With optB88-vdW//rev-vdW-DF2, we obtain for Ni(111)-adsorbed BH2N(C(CH3)(NCH3))(CH3) (remark: the same calculation in rev-vdW-DF2 missed its lab check on binding energies; a lower, chelated state may have been missed) a harmonic Gibbs free energy of adsorption at 10 Pa and 400 °C of -0.18 eV.
Calculations on CH3C(CH3)C(CH3)CH3 adsorbed on Al/Ru-terminated RuAl(110) with optB88-vdW//rev-vdW-DF2 (remark: the same calculation in rev-vdW-DF2 missed its lab check on binding energies) yield a harmonic Gibbs free energy of adsorption at 10 Pa and 200 °C of 0.27 eV, a harmonic Gibbs free energy of adsorption at 10 Pa and 300 °C of 0.57 eV and a harmonic Gibbs free energy of adsorption at 10 Pa and 400 °C of 0.87 eV.